First-principles data

| crystal | symmetry | method | result |
|---|---|---|---|
| InPd₁₂La₄ | Im3̄m | DFT-r2SCAN | nearest-neighbour bond length d(Pd–In) 2.64 Å; first-neighbor distance r(Pd–Pd) 2.76 Å; nearest-neighbour bond length d(La–Pd) 3.07 Å |
| InAgMg₃ | Pm3̄m | DFT-r2SCAN | nearest-neighbour bond length d(Mg–Ag) 2.88 Å; nearest-neighbour bond length d(Mg–In) 3.04 Å; first-neighbor distance r(Mg–Mg) 3.14 Å |
| Al₅CuPdBa | Imm2 | DFT-r2SCAN | nearest-neighbour bond length d(Cu–Al) 2.35 Å; nearest-neighbour bond length d(Pd–Al) 2.40 Å; nearest-neighbour bond length d(Ba–Cu) 3.36 Å |
| Rb2PbCl2F4 | I4/mmm | r2SCAN+rVV10 | nearest-neighbour bond length d(Pb–F) 2.08 Å; nearest-neighbour bond length d(Pb–Cl) 2.50 Å; nearest-neighbour bond length d(Rb–F) 2.74 Å |
| BaHfAs2 | R-3m | r2SCAN+rVV10 | nearest-neighbour bond length d(Hf–As) 2.76 Å; nearest-neighbour bond length d(Ba–As) 3.23 Å |
| In₄NiCa | Pmma | DFT-r2SCAN | nearest-neighbour bond length d(Ni–In) 2.54 Å; nearest-neighbour bond length d(Ca–Ni) 3.08 Å |
| Co₁₀TiB₃ | Fm3̄m | DFT-r2SCAN | nearest-neighbour bond length d(Co–B) 2.05 Å; nearest-neighbour bond length d(Ti–Co) 2.38 Å |
| MnLiFr₂H₆ | P3̄m1 | DFT-r2SCAN | nearest-neighbour bond length d(Mn–H) 1.67 Å; nearest-neighbour bond length d(Li–H) 1.99 Å; nearest-neighbour bond length d(Fr–H) 3.22 Å |
| RbGe₂Br₅ | Cmcm | r2SCAN+rVV10 | nearest-neighbour bond length d(Ge–Br) 2.59 Å; nearest-neighbour bond length d(Rb–Br) 3.44 Å |
| Y5Bi4Sb | I4/m | r2SCAN+rVV10 | nearest-neighbour bond length d(Y–Sb) 3.10 Å; nearest-neighbour bond length d(Y–Bi) 3.13 Å |
| Ni₅HgBr₁₂ | C2/m | r2SCAN+U+rVV10 | nearest-neighbour bond length d(Ni–Br) 2.56 Å; nearest-neighbour bond length d(Hg–Br) 2.77 Å |
| NpCo₂Br₈ | C2/m | r2SCAN+U+rVV10 | nearest-neighbour bond length d(Co–Br) 2.31 Å; nearest-neighbour bond length d(Np–Br) 2.78 Å |
| Mg7Ga2Al2 | C2/m | DFT-r2SCAN | nearest-neighbour bond length d(Ga–Al) 2.75 Å; nearest-neighbour bond length d(Mg–Ga) 2.76 Å; first-neighbor distance r(Mg–Mg) 2.83 Å |
| PdLaBa₂ | P4/nmm | DFT-r2SCAN | nearest-neighbour bond length d(La–Pd) 2.94 Å; nearest-neighbour bond length d(Ba–Pd) 3.16 Å; first-neighbor distance r(Ba–Ba) 4.27 Å |
| PbCoPaO5 | C2/c | r2SCAN+U | nearest-neighbour bond length d(Co–O) 1.86 Å; nearest-neighbour bond length d(Pa–O) 2.15 Å; nearest-neighbour bond length d(Pb–O) 2.47 Å |
| NpHgLiCl₆ | P312 | r2SCAN+rVV10 | nearest-neighbour bond length d(Li–Cl) 2.58 Å; nearest-neighbour bond length d(Hg–Cl) 2.70 Å; nearest-neighbour bond length d(Np–Cl) 2.72 Å |
| YSI | Pmmn | r2SCAN+rVV10 | nearest-neighbour bond length d(Y–S) 2.71 Å; nearest-neighbour bond length d(Y–I) 3.03 Å |
| Pb₂SrSb₂ | R3̄m | r2SCAN+rVV10 | nearest-neighbour bond length d(Pb–Sb) 3.04 Å; nearest-neighbour bond length d(Sr–Sb) 3.34 Å |
| Hf₅Si₄ | P6₃/mcm | DFT-r2SCAN | nearest-neighbour bond length d(Hf–Si) 2.60 Å; first-neighbor distance r(Hf–Hf) 2.78 Å |
| In₅Ba | P6/mmm | DFT-r2SCAN | first-neighbor distance r(In–In) 3.00 Å; nearest-neighbour bond length d(Ba–In) 3.73 Å |
| Mg₂CuGeSe₄ | I4̄2m | r2SCAN+rVV10 | nearest-neighbour bond length d(Cu–Se) 2.41 Å; nearest-neighbour bond length d(Ge–Se) 2.56 Å; nearest-neighbour bond length d(Mg–Se) 2.56 Å |
| TaK₃I₂Cl₆ | C2/m | r2SCAN+rVV10 | nearest-neighbour bond length d(Ta–Cl) 2.34 Å; nearest-neighbour bond length d(K–Cl) 3.21 Å; nearest-neighbour bond length d(K–I) 3.34 Å |
| Zn₃PtCa₂Ge₄ | P4̄m2 | DFT-r2SCAN | nearest-neighbour bond length d(Zn–Ge) 2.43 Å; nearest-neighbour bond length d(Pt–Ge) 2.54 Å; nearest-neighbour bond length d(Ca–Ge) 3.19 Å |
| BiBa₆Sb₂I₃ | C2/m | r2SCAN+rVV10 | nearest-neighbour bond length d(Ba–Sb) 3.42 Å; nearest-neighbour bond length d(Ba–Bi) 3.45 Å; nearest-neighbour bond length d(Ba–I) 3.70 Å |